Calculations on the metal atom (of those within 4 Å) whose 1s level changes most at interstitial H (charge +1) in amorphous In-Ga oxide (In:Ga = 3:1) with r2SCAN ΔSCF (remark: not checked against measurements; a learned potential made the glass; some sites include a lasting rearrangement of the glass) yield a scatter (1σ) of the core-level In 3d binding-energy shift (over 25 sites where that is In) of 0.30 eV.
With LAK ΔSCF on r2SCAN geometries, we obtain for a metal with a share of the trapped electrons at an O vacancy holding one H (charge -1; with two electrons trapped on metals) in In2O3 in the amorphous phase (remark: not checked against measurements; a learned potential made the glass; most sites may ionize in a larger cell; some sites aren't minima in HSE06; some sites include a lasting rearrangement of the glass; most sites are probably less stable than at charge +1) a scatter (1σ) of the core-level In 3d binding-energy shift (over 17 sites where that is In) of 0.24 eV.
Calculations on a metal with a share of the trapped electrons at interstitial H (charge -1; with two electrons trapped on metals) in amorphous phase of InGaZnO4 (3 K/ps quench) with LAK ΔSCF on r2SCAN geometries (remark: not checked against measurements; a learned potential made the glass; most sites may ionize in a larger cell; some sites aren't minima in HSE06; most sites include a lasting rearrangement of the glass; most sites are probably less stable than at charge +1) yield a scatter (1σ) of the core-level In 3d binding-energy shift (over 33 sites where that is In) of 0.32 eV.
With r2SCAN ΔSCF, we obtain for the nearest metal to an H on metal at an O vacancy holding one H (charge -1; with two electrons trapped on metals) in amorphous 5:1:6 indium-gallium-zinc oxide (remark: not checked against measurements; a learned potential made the glass; most sites may ionize in a larger cell; some sites include a lasting rearrangement of the glass; most sites are probably less stable than at charge +1) a scatter (1σ) of the core-level In 3d binding-energy shift (over 8 sites where that is In) of 0.23 eV.
Calculations on the nearest metal to an H on metal at an O vacancy holding one H (charge -1; with two electrons trapped on metals) in amorphous 3:1:2 indium-gallium-zinc oxide with r2SCAN ΔSCF (remark: not checked against measurements; a learned potential made the glass; most sites may ionize in a larger cell; some sites aren't minima in HSE06; some sites include a lasting rearrangement of the glass; most sites are probably less stable than at charge +1) yield a scatter (1σ) of the core-level In 3d binding-energy shift (over 7 sites where that is In) of 0.14 eV.